r²SCAN+rVV10 run on rhombohedral ZrSm₂N₂S₂ [R3̄m] finished: bulk modulus = 61 GPa
r2SCAN meta-GGA run on NaCl-type LuN finished: bulk modulus = 186 GPa
r2SCAN meta-GGA run on Pd2CuCd [Fm-3m] finished: bulk modulus = 147 GPa
r²SCAN+rVV10 run on KNaV2N4 [I-4] finished: bulk modulus = 73 GPa
r2SCAN meta-GGA run on tetragonal PtK₂SiS₄ [I4/mcm] finished: bulk modulus = 33 GPa
r2SCAN meta-GGA run on Rh8IrAg3Zn12 [Cmmm] finished: bulk modulus = 172 GPa
r2SCAN meta-GGA run on trigonal RbB₂O₃F [P3] finished: bulk modulus = 53 GPa
r2SCAN meta-GGA run on Ni₃Nb₂Si Laves phase finished: bulk modulus = 223 GPa
r2SCAN meta-GGA run on hexagonal AgBa₃Si₅ [P6̄2m] finished: bulk modulus = 58 GPa
r²SCAN+rVV10 run on cubic BiMg₇ [Fm3̄m] finished: bulk modulus = 42 GPa
DFT (PBE) run on MgZr3Cu4 [Im-3m] finished: bulk modulus = 108 GPa
r2SCAN meta-GGA run on cubic AuCsF₆ [F4̄3m] finished: bulk modulus = 7 GPa